zinc-blende gallium arsenide [F-43m, no. 216]
functional: GFN1-xTB (tight binding)
Vickers hardness predicted by an empirical model: 4.503 GPa
vL (polycrystal): 4.374 km/s
aggregate shear-wave velocity VS: 2.445 km/s
elastic Debye temperature θD: 280.6 K
experiment: microindentation hardness 721 kgf/mm², longitudinal speed of sound 5.15 km/s (acoustic velocity for backward Brillouin scattering), transverse speed of sound 3.35 km/s (single crystal, 300 K, piezoelectrically active shear mode), Debye temperature 345 K (zincblende, 0 K, from elastic constants)